According to Boltzmann equation in r²SCAN+rVV10, RhSiSe [Pbca, no. 61] has a share of the lattice thermal conductivity that is tunnelling between modes at 300 K by the Boltzmann equation in r2SCAN of 1.08 %, a ratio of the best direction's lattice thermal conductivity to the worst's at 300 K by the Boltzmann equation in r2SCAN of 1.62, a lattice thermal conductivity in its worst direction at 300 K by the Boltzmann equation in r2SCAN of 14.62 W/(m K), a mean width of the phonons, as a share of their frequency, at 300 K by the Boltzmann equation in r2SCAN of 0.35 %, a mean lattice thermal conductivity at 300 K by the Boltzmann equation in r2SCAN of 18.89 W/(m K) and a mean lattice thermal conductivity in r2SCAN with dispersion forces at 300 K in grains of 20 nm of 4.31 W/(m K).
According to Boltzmann equation in r²SCAN, Cu3Hg2Ga3Ge4Te16 [P2, no. 3] has a share of the lattice thermal conductivity that is tunnelling between modes at 300 K by the Boltzmann equation in r2SCAN of 7.84 %, a ratio of the best direction's lattice thermal conductivity to the worst's at 300 K by the Boltzmann equation in r2SCAN of 2.22, a lattice thermal conductivity in its worst direction at 300 K by the Boltzmann equation in r2SCAN of 0.67 W/(m K), a mean width of the phonons, as a share of their frequency, at 300 K by the Boltzmann equation in r2SCAN of 2.04 % and a mean lattice thermal conductivity at 300 K by the Boltzmann equation in r2SCAN of 1.19 W/(m K).
According to Boltzmann equation in r²SCAN, Al4CO4 [Cmc21, no. 36] has a share of the lattice thermal conductivity that is tunnelling between modes at 300 K by the Boltzmann equation in r2SCAN of 0.55 %, a ratio of the best direction's lattice thermal conductivity to the worst's at 300 K by the Boltzmann equation in r2SCAN of 1.61, a lattice thermal conductivity in its worst direction at 300 K by the Boltzmann equation in r2SCAN of 37.10 W/(m K), a mean width of the phonons, as a share of their frequency, at 300 K by the Boltzmann equation in r2SCAN of 0.39 % and a mean lattice thermal conductivity in r2SCAN at 300 K of 47.7 W/(m K).
At the Boltzmann equation in r²SCAN+rVV10 level, Mg3HgSe4 [P-43m] shows a share of the lattice thermal conductivity that is tunnelling between modes at 300 K by the Boltzmann equation in r2SCAN of 3.76 %, a ratio of the best direction's lattice thermal conductivity to the worst's at 300 K by the Boltzmann equation in r2SCAN of 1.00, a lattice thermal conductivity in its worst direction at 300 K by the Boltzmann equation in r2SCAN of 3.09 W/(m K), a mean width of the phonons, as a share of their frequency, at 300 K by the Boltzmann equation in r2SCAN of 1.80 % and a mean lattice thermal conductivity at 300 K by the Boltzmann equation in r2SCAN of 3.09 W/(m K).